Task: estimate the a collision-limit estimate on ωB97M-V//PBE0-D3(BJ) result for the gas-phase reaction RhCp(vtms)(CO) → RhCp(CO) + SiMe3(vinyl) (vtms: vinyltrimethylsilane) (remark: not checked against measurements; a ground state's spin is unsure).
Answer: log10(k∞,max/s⁻¹) at 200 °C -1.0, log10(k∞,max/s⁻¹) at 300 °C 2.8 and log10(k∞,max/s⁻¹) at 400 °C 5.4

Task: estimate the a collision-limit estimate on PBE0-D3(BJ) result for the gas-phase reaction RhCp(CO)(NCMe) → RhCp(CO) + MeCN (NCMe: acetonitrile) (remark: not checked against measurements; a ground state's spin is unsure).
Answer: log10(k∞,max/s⁻¹) at 200 °C 2.4, log10(k∞,max/s⁻¹) at 300 °C 5.1 and log10(k∞,max/s⁻¹) at 400 °C 6.9

Task: estimate the a collision-limit estimate on PBE0-D3(BJ) result for the gas-phase reaction SnCl2(NCMe) → SnCl2 + MeCN (NCMe: acetonitrile) (remark: not checked against measurements).
Answer: log10(k∞,max/s⁻¹) at 200 °C 10.3, log10(k∞,max/s⁻¹) at 300 °C 11.4 and log10(k∞,max/s⁻¹) at 400 °C 12.2

Task: estimate the a collision-limit estimate on ωB97M-V//PBE0-D3(BJ) result for the gas-phase reaction InCl2(StBu) → InCl2 + StBu (remark: not checked against measurements).
Answer: log10(k∞,max/s⁻¹) at 200 °C -11.9, log10(k∞,max/s⁻¹) at 300 °C -6.3 and log10(k∞,max/s⁻¹) at 400 °C -2.4

Q: What does a collision-limit estimate on CCSD(T)//PBE0-D3(BJ) give for the gas-phase reaction ZrCl3(StBu) → ZrCl3 + StBu (remark: not checked against measurements)?
A: The log10(k∞,max/s⁻¹) at 200 °C is -19.9, the log10(k∞,max/s⁻¹) at 300 °C is -13.1 and the log10(k∞,max/s⁻¹) at 400 °C is -8.3.

Task: estimate the a collision-limit estimate on ωB97M-V//PBE0-D3(BJ) result for the gas-phase reaction GeI3 → GeI2 + I (remark: not checked against measurements).
Answer: log10(k∞,max/s⁻¹) at 200 °C 6.4, log10(k∞,max/s⁻¹) at 300 °C 8.1 and log10(k∞,max/s⁻¹) at 400 °C 9.3

Q: What does a collision-limit estimate on r2SCAN-D4//PBE0-D3(BJ) give for the gas-phase reaction TiH4 → TiH3 + H (remark: not checked against measurements)?
A: The log10(k∞,max/s⁻¹) at 200 °C is -9.5, the log10(k∞,max/s⁻¹) at 300 °C is -4.9 and the log10(k∞,max/s⁻¹) at 400 °C is -1.6.

Task: estimate the a collision-limit estimate on CCSD(T)//PBE0-D3(BJ) result for the gas-phase reaction [GaMe2(SMe)]2 → 2 GaMe2(SMe) (remark: not checked against measurements).
Answer: log10(k∞,max/s⁻¹) at 200 °C 4.5, log10(k∞,max/s⁻¹) at 300 °C 7.1 and log10(k∞,max/s⁻¹) at 400 °C 8.9

Q: What does a collision-limit estimate on PBE0-D3(BJ) give for the gas-phase reaction ZrH4 → ZrH3 + H (remark: not checked against measurements)?
A: The log10(k∞,max/s⁻¹) at 200 °C is -14.9, the log10(k∞,max/s⁻¹) at 300 °C is -9.3 and the log10(k∞,max/s⁻¹) at 400 °C is -5.4.

Task: estimate the a collision-limit estimate on PBE0-D3(BJ) result for the gas-phase reaction [Sn(OMe)4]2 → 2 Sn(OMe)4 (remark: not checked against measurements).
Answer: log10(k∞,max/s⁻¹) at 200 °C 5.4, log10(k∞,max/s⁻¹) at 300 °C 8.0 and log10(k∞,max/s⁻¹) at 400 °C 9.7

Task: estimate the a collision-limit estimate on r2SCAN-D4//PBE0-D3(BJ) result for the gas-phase reaction SnMe3(OMe) → SnMe3 + OMe (remark: not checked against measurements).
Answer: log10(k∞,max/s⁻¹) at 200 °C -16.6, log10(k∞,max/s⁻¹) at 300 °C -10.5 and log10(k∞,max/s⁻¹) at 400 °C -6.2

Q: What does a collision-limit estimate on PBE0-D3(BJ) give for the gas-phase reaction MoCl6 → MoCl5 + Cl (remark: not checked against measurements)?
A: The log10(k∞,max/s⁻¹) at 200 °C is 3.8, the log10(k∞,max/s⁻¹) at 300 °C is 6.3 and the log10(k∞,max/s⁻¹) at 400 °C is 8.0.